Calculated properties

Formula & Space group & System & experiment & Method & Remark & Result \\
\hline
MoTaN$_{2}$ & P3m1 & - & - & vdW-DF-C09 & - & cell volume per atom 12.4 Å^3/atom \\
MoTi$_{2}$HfO$_{8}$ & Cmmm & - & - & r²SCAN & doubtful: it includes the strain energy of another functional's geometry & formation energy from the elements -3.12 eV per atom \\
GeSi$_{3}$ & Pm & biaxially strained by -1.5% in the (001) plane & - & PBE & - & reciprocal of the direction-averaged inverse hole effective mass 0.187 mₑ; strain-induced change in total energy 6.113 meV atom⁻¹; direction-averaged in-plane stress σ$_{ip}$ (positive for tension) -3.123 GPa \\
SnSiO$_{4}$ & P2 & -3% axial strain in the [010] direction & - & PBEsol & - & a-axis length 5.794 Å; unit-cell parameter b 5.091 Å; unit-cell parameter c 8.423 Å; ρ 4.269 g/cc; average nearest-neighbor distance 1.719 Å; shortest bond length from Si to its first coordination sphere 1.619 Å \\
Al2NAs & P3m1 & - & - & PBEsol & - & formation energy from the elements -0.54 eV per atom \\
W$_{3}$VS$_{8}$ & Pmm2 & pressure: 8 GPa & - & rSCAN & - & density of states N(E) averaged over approximately E$_{F}$ ± 0.4 eV 0.211 states/eV per atom \\
cubic AlSb & - & - & band gap 1.62 eV (300 K) & GW (G0W0 from PBE) & - & theoretical bandgap energy 1.75 eV \\
VO$_{2}$ & - & nanosheet & - & r²SCAN & doubtful & density of states N(E) averaged over approximately E$_{F}$ ± 0.2 eV 0.509 states/eV per atom; highest spin moment of any atom 1.024 μ_B \\